DFT results

compound, case, method, remark, result
V_S–NH complex near the a-HfO₂/monolayer MoS₂ interface, "z = 1.5 Å into the MoS₂ monolayer, with z = 0 at interface 1", HSE06+D3(BJ), one site in one model; the passivant doesn't stay bonded at the defect; includes a wider rearrangement of the stack; this method missed its lab check, transition level above valence band of monolayer MoS2 (+2/+1) 0.19 eV; transition level above valence band of monolayer MoS2 (+1/0) 0.62 eV
interstitial H near the interface of amorphous SiO2 on monolayer MoS2, "0.4 Å into the monolayer MoS2 from interface 2, bonded to 1 O at charge +1, bonded to 1 S at charge -1", TASK, one site in one model; includes a wider rearrangement of the stack; the same calculation in HSE06 missed its lab check, transition level above valence band of monolayer MoS2 (+1/-1) 1.72 eV